Simulation summary

PBE+U predicts that MnZn2Y2O7 [P-42_1m, #113] has a largest spin moment on one atom of 2.990 μB.

DFT-PBE predicts that FeZr2Se2S2 [Cm, #8] has a largest spin moment on one atom of 2.233 μB.

DFT-PBEsol gives Au3Co3Fe2 [P-4m2, #115] (constrained to the Fe2Co3Cu3 lattice) a largest spin moment on one atom of 2.668 μB.

PBE+U predicts that Gd2Ag2In [P4/mbm] has a largest spin moment on one atom of 7.010 μB.